| formula | space group | case | theory | remark | result | experimental value |
|---|---|---|---|---|---|---|
| Ge₃Si | No. 156 | - | revTPSS | - | calculated maximum gap around the Fermi energy 0.203 eV; calculated energy separation between the highest filled and lowest empty states 0.203 eV | - |
| PtPdGe2 | P21 | neutral Pt-on-Ge antisite (7-fold site), 32-atom cell, from the pure elements | optB88-vdW | doubtful: it includes the strain energy of another functional's geometry | energy of formation 0.1 eV | - |
| zinc-blende AlN | - | neutral Al-site vacancy (V_Al), Al-rich case, periodic cell with 54 atoms | LDA | doubtful: it includes the strain energy of another functional's geometry | energy of formation 9.8 eV | - |
| Zr₄C₃N | No. 221 | - | PBE | - | average volume per atom 13 Å^3/atom | - |
| TiGeSi | No. 15 | - | LDA | - | formation energy -0.5 eV per atom | - |
| cuprite-type Ag₂O(1 1 1) surface | - | 10.9-Å-thick slab | PET-OMat-S+D3(BJ) (machine-learned potential) | - | γ_surf 0.7 J m-2 | - |
| In₄AlP₄Sb(1 0 0) surface | No. 82 | 9.3-Å-thick slab | PBEsol | - | ionization potential (IP) 4.6 eV | - |
| CsCl-type IrGa | - | Ag-for-Ir substitution (Ag_Ir), 1 out of 16 | r2SCAN | - | lattice parameter a 3.038 Å; average bond length at the dopant site (8 nearest neighbors) 2.649 Å; relative change in volume per atom 0.783 % | - |
| Ba₂TiMnO₆ | No. 225 | Pb-for-Ba substitution (Pb_Ba), 1 out of 8 | PBEsol+U | not the ground state | total spin magnetic moment of the cell 12 μ_B; maximum atom-resolved spin moment 2.633 μ_B | - |
| CuAl5 | - | (001) film, about 13 Å thick ({111} on the underlying cubic axes), with Ga for the outermost Al | PBEsol | - | work function φ 4.3 eV | - |
| β-Si3N4 | P63/m | (0001) surface, 7.3 Å film | non-SCC DFTB (tight binding) | - | γ_surf 1.6 J m-2 | Si3N4 (phase not stated): mean surface energy = 1.8 J/m² (clean powder surface) |
| Ga₂AlAs₃(112̄0) surface | No. 156 | 10.0-Å-thick slab | WC | - | ionization potential (IP) 5.0 eV | - |